First-principles data

the aqueous reaction H2O + Cd(OH)(TeH)(H2O)2 → Cd(OH)2(H2O)2 + TeH2, undissociated molecules at 1 mol/L in pure water, no explicit solvent by DLPNO-CCSD(T)/CBS//B3LYP-D4 plus ωB97M-V/SMD solvation (remark: checked against only a few measurements) → Gibbs energy of reaction at 25 °C 100.5 kJ/mol
the aqueous reaction HF + Al(OH)2(PH2)(H2O) → PH3 + AlF(OH)2(H2O), undissociated molecules at 1 mol/L in pure water, no explicit solvent by PBE0-D3(BJ)/SMD//B3LYP-D4 (remark: checked against only a few measurements; the continuum hydrates HF too weakly) → Gibbs energy of reaction at 25 °C -136.2 kJ/mol
solution-phase reaction HCl + Ge(OH)3(NHGeF3) → GeF3Cl + Ge(OH)3(NH2) (solvent: water), solutes in molecular (undissociated) form, 1 M in pure water, implicit solvation only by LC-ωPBE-D3(BJ)/SMD//B3LYP-D4 (remark: checked against only a few measurements) → Gibbs energy of reaction at 25 °C -11.1 kJ/mol
aqueous reaction H15FSi10 (SMILES F[SiH]1[SiH]2[SiH2][SiH]3[SiH2][SiH]([SiH2]2)[SiH2][SiH]1[SiH2]3) + HOCl → HCl + H15FOSi10 (SMILES F[SiH]1O[SiH]2[SiH2][SiH]3[SiH2][SiH]([SiH2]2)[SiH2][SiH]1[SiH2]3), solutes in molecular (undissociated) form, 1 M in pure water, implicit solvation only by PBE0-D3(BJ)/SMD//B3LYP-D4 (remark: checked against only a few measurements) → Gibbs energy of reaction at 25 °C -390.7 kJ/mol
solution-phase reaction H2O2 + SiF(OH)(OSiH3)2 → SiF(OH)(OOH)(OSiH3) + SiH3(OH) (solvent: water), solutes in molecular (undissociated) form, 1 M in pure water, implicit solvation only by ωB97M-V/C-PCM//B3LYP-D4 (remark: checked against only a few measurements) → Gibbs energy of reaction at 25 °C 34.3 kJ/mol
solution-phase reaction H2O + SiF2(OH)(GeH3) → SiF2(OH)2 + GeH4 (solvent: water), solutes in molecular (undissociated) form, 1 M in pure water, implicit solvation only by ωB97M-V/SMD//B3LYP-D4 (remark: checked against only a few measurements) → Gibbs energy of reaction at 25 °C -108.0 kJ/mol, electronic energy of reaction -91.2 kJ/mol
the aqueous reaction HOCl + Si(GeH3)4 → HCl + Si(GeH3)3(OGeH3), undissociated molecules at 1 mol/L in pure water, no explicit solvent by ωB97M-V/C-PCM//B3LYP-D4 (remark: checked against only a few measurements) → Gibbs energy of reaction at 25 °C -314.7 kJ/mol
solution-phase reaction H2O + GeF3(NH2) → NH3 + GeF3(OH) (solvent: water), solutes in molecular (undissociated) form, 1 M in pure water, implicit solvation only by ωB97M-V/C-PCM//B3LYP-D4 (remark: checked against only a few measurements) → Gibbs energy of reaction at 25 °C -6.5 kJ/mol